Simulation summary

HSE06 run on Mg2Hg3SSe4 (R3m) finished: calculated Eg (direct) = 0.770 eV
WC run on Ca2RuZnO6 (I4/m) (remark: doubtful: it includes the strain energy of another functional's geometry) finished: E_f = -1.9 eV per atom